PtPdNiMn (space group No. 47) was studied in DFT (r2SCAN), where its optical reflectivity R at 450 nm equals 61 %, its optical reflectivity R at 550 nm equals 58 %, its optical reflectivity R at 633 nm equals 54 % and its optical reflectivity R at 650 nm equals 54 %.
Within DFT (r2SCAN), Ni5Y2Si3 (space group No. 72) is found to have a dNN(Ni–Si) of 2.27 Å and a dNN(Y–Si) of 2.98 Å.
Ti6BN3 (space group P21/m) was studied in DFT (r2SCAN), where its n(Ti 3d) per atom summed over filled states equals 2.7, its Ti 3d-band center vs. EF (occupied states) equals -2.29 eV, its n(B 2p) per atom summed over filled states equals 2.7, its B 2p-band center vs. EF (occupied states) equals -2.43 eV, its n(N 2p) per atom summed over filled states equals 4.1 and its N 2p-band center vs. EF (occupied states) equals -5.15 eV.
Within DFT (r2SCAN), Ca5Au2Ga (space group I4/mcm) is found to have an Im ε_inter at ħω = 3 eV of 2.7 and an Im ε_inter at ħω = 5 eV of 4.5.